First-principles data

## AlCu<sub>2</sub>ScO<sub>4</sub> (C2/m)
MACE-MPA-0 (machine-learned potential) results
remark: without LO-TO splitting
ω<sub>max</sub>(Γ): 698 cm⁻¹